{"compound": "Ni(iPr-AMD)2/Al(C2H5)3 thermal ALD of NiAl on Al-terminated NiAl(100)", "system": "doses: 10 Pa for 2 s then 100 Pa for 10 s, with 5 s purges, iPr-amd: N,N'-diisopropylacetamidinate", "method": "a mean-field microkinetic model on rev-vdW-DF2 (worse than guessing on published processes)", "remark": "this model missed its lab check; the model has no sink for the precursor's carbon, so any that stays limits growth; no growth of NiAl, with solid AlN favoured; that may be false, as this functional puts deposition too far uphill; the co-reactant alone keeps depositing its own metal; not yet steady", "net Al GPC at 100 °C [atoms/nm²]": 0.024, "net Ni GPC at 100 °C [atoms/nm²]": 0.00}
{"compound": "thermal ALD of ZrAl3 on Al-terminated D023-ZrAl3(110) from Zr(N(CH3)2)3Cp, then AlCl3, then H2", "system": "doses: 10 Pa for 2 s then 100 Pa for 10 s then 100 Pa for 10 s, with 5 s purges", "method": "a mean-field microkinetic model on rev-vdW-DF2 (worse than guessing on published processes)", "remark": "this model missed its lab check; the model has no sink for the precursor's carbon, so any that stays limits growth; etching, with solid ZrN favoured; that may be false, as this functional puts deposition too far uphill", "net Al GPC at 300 °C [atoms/nm²]": -0.96, "net Zr GPC at 300 °C [atoms/nm²]": -0.32}
{"compound": "thermal ALD of Al3Ti on Al-terminated Al3Ti(110) from TiCl4, then Al(CH3)2Cl, then H2", "system": "doses: 10 Pa for 2 s then 100 Pa for 10 s then 100 Pa for 10 s, with 5 s purges", "method": "a mean-field microkinetic model on optB88-vdW//rev-vdW-DF2 (worse than guessing on published processes)", "remark": "this model missed its lab check; saturation is unsure, as dense layers rebuild the surface; no growth of Al3Ti, with solid TiC favoured; that may be false, as this functional puts deposition too far uphill", "net Al GPC at 200 °C [atoms/nm²]": -0.020, "net Ti GPC at 200 °C [atoms/nm²]": -0.0067}